First-principles data

| Formula | Symmetry | Method | Optical reflectivity R at 450 nm [%] | Optical reflectivity R at 550 nm [%] | Optical reflectivity R at 633 nm [%] | Optical reflectivity R at 650 nm [%] |
|---|---|---|---|---|---|---|
| La2CoGa | Cmcm, no. 63 | r2SCAN | 55 | 56 | 57 | 58 |